Calculated properties

a Si vacancy near the interface of SiO2 on 4H-SiC(11-20), 5.3 Å into the 4H-SiC from interface 1, at a site bonded to 4 C
functional: HSE
remark: one site in one model; this method missed its lab check
isotropic C-13 hyperfine coupling of the atom with the largest spin density, charge state -2: 62.3 MHz